Simulation summary

tetragonal intermetallic PdAg₂Zn (#123) by r²SCAN => reflectance at 450 nm 54 %, reflectance at 550 nm 64 %, reflectance at 633 nm 68 %, reflectance at 650 nm 68 %
tetragonal intermetallic Mo₂Ga (#139) by r²SCAN => reflectance at 450 nm 55 %, reflectance at 550 nm 53 %, reflectance at 633 nm 51 %, reflectance at 650 nm 52 %
monoclinic magnesium hafnium zirconium nitride (MgHfZr₂N₄) (#10) by r²SCAN => reflectance at 450 nm 7 %, reflectance at 550 nm 48 %, reflectance at 633 nm 63 %, reflectance at 650 nm 64 %
tetragonal scandium hafnium indium carbide (ScHf₂InC) (#123) by r²SCAN => reflectance at 450 nm 55 %, reflectance at 550 nm 49 %, reflectance at 633 nm 45 %, reflectance at 650 nm 44 %
L12 PtCu₃ by r²SCAN => reflectance at 450 nm 57 %, reflectance at 550 nm 62 %, reflectance at 633 nm 65 %, reflectance at 650 nm 65 %
BaIn4Ga (Cmcm) by r²SCAN => reflectance at 450 nm 69 %, reflectance at 550 nm 70 %, reflectance at 633 nm 72 %, reflectance at 650 nm 72 %
tetragonal Au2 Si1 Te4 (#121) by r2SCAN+rVV10 => reflectance at 450 nm 28 %, reflectance at 550 nm 21 %, reflectance at 633 nm 24 %, reflectance at 650 nm 24 %
tetragonal intermetallic BaCuBi₂ (#129) by r2SCAN+rVV10 => reflectance at 450 nm 39 %, reflectance at 550 nm 27 %, reflectance at 633 nm 39 %, reflectance at 650 nm 44 %
tetragonal cobalt germanide (Co₈Ge) (#139) by r²SCAN => reflectance at 450 nm 59 %, reflectance at 550 nm 66 %, reflectance at 633 nm 68 %, reflectance at 650 nm 68 %
orthorhombic intermetallic Sc₆IrAg₅ (#65) by r²SCAN => reflectance at 450 nm 33 %, reflectance at 550 nm 38 %, reflectance at 633 nm 50 %, reflectance at 650 nm 52 %
tetragonal As1 Ca1 Ni2 Si1 (#107) by r²SCAN => reflectance at 450 nm 41 %, reflectance at 550 nm 36 %, reflectance at 633 nm 37 %, reflectance at 650 nm 40 %
tetragonal palladium platinum germanide (Pd₅Pt₄Ge₄) (#87) by r²SCAN => reflectance at 450 nm 50 %, reflectance at 550 nm 54 %, reflectance at 633 nm 56 %, reflectance at 650 nm 57 %
cubic intermetallic HfCu₂Ag (#225) by r²SCAN => reflectance at 450 nm 36 %, reflectance at 550 nm 39 %, reflectance at 633 nm 64 %, reflectance at 650 nm 64 %
orthorhombic intermetallic Ba₂Pt₂Sn (#71) by r²SCAN => reflectance at 450 nm 46 %, reflectance at 550 nm 51 %, reflectance at 633 nm 52 %, reflectance at 650 nm 51 %
orthorhombic barium strontium copper silicide (BaSrCuSi₃) (#69) by r²SCAN => reflectance at 450 nm 40 %, reflectance at 550 nm 40 %, reflectance at 633 nm 35 %, reflectance at 650 nm 35 %
Sr2Pd3AgGa4 (P-4m2) by r²SCAN => reflectance at 450 nm 65 %, reflectance at 550 nm 72 %, reflectance at 633 nm 75 %, reflectance at 650 nm 76 %